| compound | space group | theory | lowest optical-branch frequency at the BZ center (negative for an imaginary mode) [1/cm] |
|---|---|---|---|
| Ca2Sn2SiP | P4mm | PET-MAD-S 1.6 (machine-learned potential) | 50.36 |